Simulation summary

Task: estimate the r2SCAN+rVV10 with PBEsol's Born charges and ε∞ result for TiO$_2$:Be (anatase, 1 Be_Ti and 1 Be_int in 8 formula units) (lowest arrangement found, stress-free, space group P1, the ideal anatase cell's axes a ≤ b, single domain at 0 K and fixed strain) (remark: this method missed its lab check; the cell is polar, so this may be a frozen ferroelectric's response).
Answer: permittivity between fields of ±1 MV/cm (along b) 54.9, polarization induced by 1 MV/cm (along b, in the stiffer sense) 4.54 μC/cm², energy density stored at 1 MV/cm (along b, in the stiffer sense) 2.23 J/cm³, polarization induced by 1 MV/cm (along b, in the softer sense) 5.00 μC/cm² and energy density stored at 1 MV/cm (along b, in the softer sense) 2.55 J/cm³

Q: What does r2SCAN+rVV10//rev-vdW-DF2 give for rhombohedral B4C (R-3m) (remark: not checked against measurements)?
A: The harmonic free energy of formation at 200 °C is -0.051 eV/atom, the harmonic free energy of formation at 300 °C is -0.051 eV/atom and the harmonic free energy of formation at 400 °C is -0.051 eV/atom.

Q: What does r2SCAN give for a Zn atom (bonded to 4 O; 3.97 Å from the defect) at interstitial H (charge -1; as a hydroxyl; nearest metals Zn at 2.5 Å, Ga at 2.8 Å, In at 2.9 Å, Zn at 3.0 Å and Ga at 3.1 Å) in amorphous InGaZnO4 (cooled at 270 K/ps) (remark: not checked against measurements; a learned potential made the glass; metals trap two of the electrons, and in HSE06 such forms are almost never as stable as charge +1; includes a lasting rearrangement of the glass; without the cell's charged background, about 0.2 eV higher per unit of positive charge; with the core hole its sign may differ)?
A: The initial-state Zn 1s binding-energy shift (relative to its element's mean in the defect-free film) is -0.18 eV and the initial-state Zn 1s binding-energy shift (relative to the same atom without the defect) is -0.14 eV.

Task: estimate the HSE06 + Boltzmann transport with a constant mean free path result for Ni3ZnB2 (C2/m) (r2SCAN structure, axes b < c < a) (remark: the same calculation in r2SCAN missed its lab check).
Answer: apparent carrier density from the size of the mean Hall coefficient at 295 K 23.5 ×10²² cm⁻³ and Hall mobility at 295 K per nm of mean free path 0.179 cm²/(V s)

Q: What does ωB97M-V/SMD//B3LYP-D4 with 12 explicit outer waters give for aqueous [MoCl(OH)(H2O)4]⁺ (octahedral, quartet)?
A: The total intrinsic atomic orbital charge on the outer waters is 0.39 e.

Task: estimate the ωB97M-V/SMD//B3LYP-D4 with 12 explicit outer waters result for the reaction [Cu(CH$_2$N$_5$)(H$_2$O)$_5$]⁺ ⇌ [Cu(CH$_2$N$_5$)(OH)(H$_2$O)$_3$] + H$_2$O + H⁺ in aqueous solution (ligand, in any protonation state: 5-aminotetrazolate) (remark: this method missed its lab check; the method's mean absolute error on like measurements is 1.6 log units; a structure keeps a stray imaginary mode).
Answer: pKa at 25 °C 8.8 and standard Gibbs energy of reaction at 25 °C 50.2 kJ/mol

Task: estimate the rev-vdW-DF2 result for an ordered monolayer of the thiol C6H6S (R-SH → RS* + ½ H2, R = phenyl) on bare Cu(111) (5.21 molecules per nm², 2 per cell) (remark: not checked against measurements; without the metal adatoms that real thiolates bind).
Answer: reaction energy per molecule (from the uncoated surface and the gas, negative if favourable) -1.12 eV and reaction energy per area (from the uncoated surface and the gas, negative if favourable) -5.8 eV/nm²

Task: estimate the r2SCAN + spin-orbit coupling + Boltzmann transport with a constant relaxation time result for LaAuSb (P63/mmc) (r2SCAN structure) (remark: the same calculation in r2SCAN missed its lab check on Hall coefficients for a constant mean free path; without dispersion, so weakly bound layers or chains may lie too far apart; its Fermi surface is small, so slight doping could change this greatly).
Answer: ordinary weak-field Hall coefficient at 295 K (negative if electron-like) (field along a) 2.47 ×10⁻¹⁰ m³/C, ordinary weak-field Hall coefficient at 295 K (negative if electron-like) (field along c) 121 ×10⁻¹⁰ m³/C and ordinary weak-field Hall coefficient at 295 K (negative if electron-like) (averaged over directions) 42.1 ×10⁻¹⁰ m³/C

Q: What does PBE0-D3(BJ)//ωB97X-D3(BJ) give for the gas-phase dissociative ionization e⁻ + ZrCl4(OMe2) → ZrCl4 + Me2O⁺ + 2 e⁻ (remark: not checked against measurements)?
A: The thermochemical threshold energy at 0 K is 10.26 eV.

Q: What does harmonic transition-state theory on RPBE//rev-vdW-DF2 give for the surface reaction NH(ads) → H(ads) + N(ads) on Si-terminated t-WSi$_2$(112), t = tetragonal (remark: the surface itself rearranges)?
A: The log10 of the forward rate constant in s⁻¹ (200 °C) is 1.4, the log10 of the forward rate constant in s⁻¹ (300 °C) is 3.5, the log10 of the forward rate constant in s⁻¹ (400 °C) is 4.9 and the log10 of the backward rate constant in s⁻¹ (300 °C, per site at unit coverages) is 0.9.

Task: estimate the HISS result for O-site F in amorphous In-Zn mixed oxide ([In]:[Zn] = 1:5) (at an O site originally bonded to Zn at 1.96 Å, Zn at 1.98 Å, Zn at 2.00 Å, In at 2.23 Å) (remark: a learned potential made the glass; not checked against measurements; one site in one model; in a larger cell the conduction band may take its electrons).
Answer: transition level below conduction band (+1/-1) -0.87 eV

Q: What does DLPNO-CCSD(T)/CBS//B3LYP-D4 plus ωB97M-V/SMD solvation give for H$_3$PO$_4$-mediated Si–N bond cleavage in the Si(NH$_2$)$_3$-NH$_2$ cluster model of SiN_x in water (3 further explicit waters, etchant at 1 mol/L, associative path) (remark: this method missed its lab check; the change with temperature is unreliable; ωB97M-V's Si-N barriers are far below those from measured etch rates)?
A: The log10 of the Eyring rate per bond in s⁻¹ (80 °C, 1 mol/L of etchant) is 6.0 and the log10 of the Eyring rate per bond in s⁻¹ (160 °C, 1 mol/L of etchant) is 7.3.

Q: What does r2SCAN+rVV10 give for one Cu atom adsorbed on 6% biaxially tensile-strained free-standing pristine monolayer 1H-MoS$_2$ (where it lands) (remark: the spin state depends on the k-mesh)?
A: The Hirshfeld moment of Cu is 0.01 μB and the net spin moment is 1 μB.

Q: What does r2SCAN+rVV10 give for single Ru atom on freestanding 1H-MoS$_2$ monolayer with one S vacancy in the top S layer (where it lands from below)?
A: The Bader charge of Ru is 0.44 e, the Hirshfeld moment of Ru is 1.34 μB, the net spin moment is 2 μB, the shortest Ru-S distance is 2.23 Å and the shortest Ru-Mo distance is 2.66 Å.

Task: estimate the r2SCAN result for a Ga atom (bonded to 4 O; 3.74 Å from the defect) at interstitial H (charge +1; as a hydroxyl; nearest metals Zn at 2.4 Å, Zn at 2.6 Å, Zn at 2.9 Å, In at 2.9 Å and In at 3.4 Å) in amorphous In-Ga-Zn-O (In:Ga:Zn = 1:1:2) (remark: such values missed their lab check; a learned potential made the glass).
Answer: quadrupole coupling C_Q of ⁷¹Ga -12.2 MHz and field-gradient asymmetry η 0.89

Q: What does ωB97M-V//ωB97X-D3(BJ) give for removal of one neutral hydrogen atom from AlH$_2$Cl⁺ in vacuum to leave AlHCl⁺ (remark: not checked against measurements)?
A: The dissociation energy at 0 K is 0.19 eV.

Task: estimate the PBE0-D3(BJ)//ωB97X-D3(BJ) result for the gas-phase dissociation GaCl2(NMe3) → GaCl(NMe3) + Cl (remark: not checked against measurements).
Answer: bond dissociation energy at 0 K 2.70 eV

Task: estimate the ωB97M-V/C-PCM//B3LYP-D4 result for the aqueous cleavage of the Ge-O bond of GeH2(GeH3)-OH (a cluster model of germanium) by F⁻ (3 further explicit waters, etchant at 1 mol/L, associative path) (remark: this method missed its lab check).
Answer: Gibbs energy of the reactant complex relative to the separated reactants (25 °C) 27.1 kJ/mol, Gibbs energy of the intermediate relative to the separated reactants (adduct, 25 °C) 35.5 kJ/mol and Gibbs energy of the product complex relative to the separated reactants (25 °C) 35.5 kJ/mol

Q: What does harmonic transition-state theory on r2SCAN+rVV10//rev-vdW-DF2 give for the reaction Mo(C6H6)2* → Mo(cyclo[CCHCHCHCHCH])(C6H6)* + H* on Si-terminated hexagonal MoSi2(10-11) (remark: the same calculation in rev-vdW-DF2 missed its lab check on barriers)?
A: The log10 of the forward rate constant in s⁻¹ (200 °C) is 0.6, the log10 of the forward rate constant in s⁻¹ (300 °C) is 2.6, the log10 of the forward rate constant in s⁻¹ (400 °C) is 4.0, the log10 of the backward rate constant in s⁻¹ (300 °C, per site at unit coverages) is -14.6 and the log10 of the reaction probability per collision from the gas (300 °C) is -2.3.

Task: estimate the r2SCAN result for polar Pca2₁ ZrO$_2$ containing Sc on 6.25% of cation sites together with compensating O-site vacancies on 1.56% of O sites ((001) film at +3% biaxial strain, one quasi-random Zr30Sc2O63 cell, uniform polarization reversal through the tetragonal structure) (remark: not checked against measurements; the tetragonal structure is no minimum here, so the path may pass by others).
Answer: energy of the reversed state relative to the start, with the dopants left in place 5.9 meV per formula unit and spontaneous polarization (half the charge switched along c) 34.1 μC/cm²

Task: estimate the r2SCAN+rVV10 result for pseudomorphic Au on O-terminated TiN(111) (1 ML O at the next N positions) (1 monolayer) (remark: an idealized termination).
Answer: work function 5.81 eV, shortest distance from the first layer to substrate O 3.37 Å, Bader charge per atom of the first layer 0.02 e, magnitude of the top layer's Hirshfeld spin moment per atom 0.00 μB and top layer's d-band centre relative to the Fermi level -2.56 eV

Task: estimate the HSE06 on r2SCAN geometries result for a Zn atom (neighbours O at 1.98, 2.03, 2.05, 2.12 and 2.27 Å; H at 1.72 Å; nearest metal Zn at 2.73 Å; 1.72 Å from the defect) at interstitial H (charge 0; as H on metal; nearest metals Zn at 1.7 Å, Ga at 1.9 Å, Ga at 2.7 Å, Zn at 2.9 Å and Ga at 2.9 Å) in amorphous Ga-Zn oxide (Ga:Zn = 1:2) (remark: a learned potential made the glass; the structure isn't a minimum in HSE06; this form is never the stable one in HSE06).
Answer: net s spin on the atom (in its PAW sphere) -0.007 electrons, net p spin on the atom (in its PAW sphere) 0.001 electrons and net d spin on the atom (in its PAW sphere) 0.059 electrons

Q: What does transition-state theory on r2SCAN+rVV10 give for the reaction Si-O + HBr → Si-Br + H-O of one molecule with one Si-O bond in Si$_2$N$_2$O with an amorphous structure (at one 1.64 Å bond picked as typical, with the attacked Si bonded to 1 O and 3 N, and the leaving O to 2 Si at an angle of 126° to the bond) (remark: not checked against measurements; a learned potential made the glass; the highest of 2 saddles; rough, as the saddle's unstable mode wasn't resolved; no tunnelling or back reaction)?
A: The log10 of the prefactor in s⁻¹ (including the zero-point term, 25 °C) is 11.0, the log10 of the rate constant in s⁻¹ (once the molecule is beside the bond, 400 °C) is -10.2, the log10 of the rate per bond in s⁻¹ (in equilibrium with the gas at 1 bar, 400 °C) is -20.0, the log10 of the prefactor in s⁻¹ (including the zero-point term, 400 °C) is 11.7, the log10 of the rate constant in s⁻¹ (once the molecule is beside the bond, 900 °C) is -0.6 and the log10 of the rate per bond in s⁻¹ (in equilibrium with the gas at 1 bar, 900 °C) is -9.3.

Q: What does r2SCAN+rVV10 give for 1-hexyne adsorbed on OH-terminated amorphous Al$_2$O$_3$ (7.2 OH nm⁻²) (1.11 nm² cell) (remark: includes a surface proton's move; one patch of a glass that a learned potential made; the slab has a lower form)?
A: The shortest distance from the molecule's C to the surface's Al is 3.37 Å and the net Bader charge of the adsorbed molecule is 0.02 e.